orthorhombic ZrRuP
functional: DFT (PBEsol)
formation energy: -1.21 eV per atom

C1 W1 (P6_3mc)
functional: DFT (PBE)
formation energy: 0.42 eV per atom
experiment: C1 W1 (hexagonal, P-6m2): formation enthalpy -38.1 kJ/mol, or -0.197 eV/atom (298 K, error above 10%)

CaCdC2O6 (P21/c)
functional: PBE+D3(BJ)
remark: doubtful: it includes the strain energy of another functional's geometry
formation energy: -1.84 eV per atom

C1 Hf2 N3 Ti2 (R-3m)
functional: PET-MAD-S 1.6 (machine-learned potential)
formation energy: -1.74 eV per atom

Ag1 Au1 K2 O4 (P-1)
functional: r2SCAN meta-GGA
remark: doubtful: it includes the strain energy of another functional's geometry
formation energy: -0.72 eV per atom

Ge1 Pt2 Si1 (P4mm)
functional: MACE-MPA-0 (machine-learned potential)
formation energy: -0.47 eV per atom

Ge5 P6 Si1 (Cm), sheet, 1 layer
functional: PBE+D3
remark: doubtful: it includes the strain energy of another functional's geometry
formation energy: 0.01 eV per atom

Ca1 Ga1 Pt1 (Pnma)
functional: r2SCAN meta-GGA
formation energy: -0.99 eV per atom